DFT-HSE06 run on NaLi2Sb (Fm-3m) finished: formation energy = -0.67 eV/atom
DFT-r2SCAN run on L12 TiPt₃ (Pm3̄m, no. 221) finished: formation energy = -0.92 eV/atom
r2SCAN+rVV10 run on SrSn (Cmcm, no. 63) finished: formation energy = -0.82 eV/atom
r2SCAN+rVV10 run on RbNaZnTe₂ (C2/m, no. 12) finished: formation energy = -0.90 eV/atom